Simulation summary

SnWO4 [Pnna]
functional: DFT-r2SCAN
computed bandgap energy: 1.5 eV
observed: band gap = 1.7 eV (α, orthorhombic)

Bi1 K1 Li2 [Fm-3m]
functional: DFT-HSE06
computed bandgap energy: 1.3 eV